Computed values

Compound	Case	Functional	Remark	Isotropic ⁶⁷Zn hyperfine coupling constant [MHz]	Principal value of A(⁶⁷Zn) with the smallest magnitude [MHz]	⁶⁷Zn HFC tensor principal value of intermediate magnitude [MHz]	Largest-magnitude ⁶⁷Zn A-tensor principal component [MHz]
amorphous-phase InGaZnO4	Zn atom (neighbours O at 1.95, 1.99, 1.99 and 2.22 Å; nearest metal Ga at 3.03 Å; 2.03 Å from the defect) at an O vacancy (charge +1; the missing O was bonded to 1 In, 1 Ga and 2 Zn; nearest metals Ga at 1.9 Å, Zn at 2.0 Å, In at 2.5 Å, Zn at 2.6 Å and Zn at 3.3 Å)	HSE06 on r2SCAN geometries	not checked against measurements; a learned potential made the glass; it may ionize in a larger cell; the isotropic part lacks core polarization; this form is never the stable one in HSE06	73.3	69.2	69.7	80.9
amorphous In-Ga-Zn oxide (In:Ga:Zn = 1:3:6)	Zn atom (neighbours O at 1.87, 1.92 and 1.95 Å; nearest metal Zn at 2.86 Å; 2.2 Å from the defect) at an O vacancy (charge +1; the missing O was bonded to 1 Ga and 3 Zn; nearest metals Zn at 1.7 Å, Zn at 1.9 Å, Zn at 2.2 Å, Zn at 2.9 Å and Ga at 2.9 Å)	r²SCAN	not checked against measurements; a learned potential made the glass; the isotropic part lacks core polarization; this form is never the stable one in HSE06	82.0	72.0	76.0	97.0